Calculated properties

r²SCAN with semicore states run on amorphous multicomponent oxide with In, Ga and Zn cations in a mole ratio of 1:2:1, O atom (bonded to 1 In, 1 Ga and 1 Zn at 1.86 to 2.17 Å), defect-free, quenched sample 7 (remark: such values missed their lab check; a learned potential made the glass) finished: C_Q(¹⁷O) = 5.20 MHz